DFT results

r²SCAN+rVV10 predicts that Li2Cu3Si [R-3m] has a cell volume per atom of 13 Å³/atom.